* tetragonal Ba2PtSn4Zn3 in P-4m2, #115: r2SCAN Ba-5d N(E_F) per eV per Ba atom 0.45, Pt-5d N(E_F) per eV per Pt atom 0.39, Zn-3d N(E_F) per eV per Zn atom 0.011, Sn-5s N(E_F) per eV per Sn atom 0.057, Sn-5p N(E_F) per eV per Sn atom 0.49